Computed values

Ge (germanium), Ge vacancy, at the measured lattice, charge -3, spin 1/2, about C1 symmetry, nucleus: Ge with 4 Ge at 2.45 to 2.49 Å, 4.31 Å from the atom with the most spin; DFT-HSE06 (remark: probably depends on the cell's size; sensitive to the k-mesh); Voronoi atomic spin population ρ 0.037 electrons; PAW-sphere s spin population of the atom 0.003 electrons; site-projected net spin of p character (PAW sphere) 0.020 electrons; Nd↑ − Nd↓ in the atom's PAW sphere 0.001 electrons
amorphous mixed oxide of indium, gallium and zinc in the atomic proportions 10:1:1, O atom (neighbours Ga at 1.87 Å (which has 4 O), In at 2.09 Å (5 O), In at 2.10 Å (4 O); 2.35 Å from the defect) at an O vacancy (charge 0; the missing O was bonded to 3 In; nearest metals In at 1.7 Å, In at 2.1 Å, In at 2.1 Å, In at 3.1 Å and In at 3.6 Å), broadened by 1 eV, energy scale aligned to the experimental peak of ZnO; r2SCAN with half a core hole (remark: such values missed their lab check; a learned potential made the glass); X-ray absorption onset E_onset at the O K edge (0.25 Mb criterion) 530.91 eV; center of gravity of the O K-edge absorption from 528 to 548 eV 538.64 eV; oxygen K-edge absorption peak energy (1st of 2 peaks) 535.4 eV; photon energy of O K-edge absorption peak 2 of 2 538.7 eV
gas-phase reaction MoCl4 + SiH4 → MoHCl3 + SiH3Cl; PBE0-D3(BJ); transition-state imaginary wavenumber (magnitude) 198 cm^-1; Si-H distance of the breaking bond at the TS 1.700 Å; Mo-Cl distance of the breaking bond at the TS 2.471 Å; length of the incipient Mo-H bond at the first-order saddle point 1.745 Å; length of the incipient Cl-Si bond at the first-order saddle point 2.459 Å
C–Au pair (neutral atoms, isolated), b = 0 trajectory on the lowest electronic state found, as a function of relative translational energy; scalar-relativistic r2SCAN (remark: not checked against measurements); minimum internuclear distance at a collision energy of 1 eV 1.422 Å; minimum internuclear distance at a collision energy of 3 eV 1.366 Å; minimum internuclear distance at a collision energy of 10 eV 1.243 Å; minimum internuclear distance at a collision energy of 30 eV 1.073 Å; minimum internuclear distance at a collision energy of 100 eV 0.855 Å; minimum internuclear distance at a collision energy of 300 eV 0.658 Å